{"formula": "Nb14WFe", "sg": "P4/mmm", "xc": "r²SCAN", "density of electronic states at εF [per eV per atom]": 1.10}
{"formula": "ScMn4P2", "sg": "P4_2/mnm", "xc": "r²SCAN", "density of electronic states at εF [per eV per atom]": 0.52}
{"formula": "YScCu2", "sg": "P4/mmm", "xc": "r²SCAN", "density of electronic states at εF [per eV per atom]": 0.60}
{"formula": "GdAl3C3", "sg": "P6_3/mmc", "xc": "r²SCAN", "density of electronic states at εF [per eV per atom]": 0.023}
{"formula": "Pd5Pt2", "sg": "C2/m", "xc": "r²SCAN", "density of electronic states at εF [per eV per atom]": 1.41}
{"formula": "ThScZn2Ga2", "sg": "P-3m1", "xc": "r²SCAN", "density of electronic states at εF [per eV per atom]": 0.45}
{"formula": "ordered Fe7Ga0.5Al0.5", "sg": "Cmmm", "xc": "r²SCAN", "density of electronic states at εF [per eV per atom]": 0.54}
{"formula": "Ti3Zn2Sn", "sg": "Cmmm", "xc": "r²SCAN", "density of electronic states at εF [per eV per atom]": 0.24}
{"formula": "Zr6PtGa", "sg": "Pm-3", "xc": "r²SCAN", "density of electronic states at εF [per eV per atom]": 1.13}
{"formula": "MnPd8As2", "sg": "Cm", "xc": "r²SCAN", "density of electronic states at εF [per eV per atom]": 0.39}
{"formula": "Hf5C4N", "sg": "Immm", "xc": "r²SCAN", "density of electronic states at εF [per eV per atom]": 0.14}
{"formula": "Pd2Pt2Au3", "sg": "C2/m", "xc": "r²SCAN", "density of electronic states at εF [per eV per atom]": 0.92}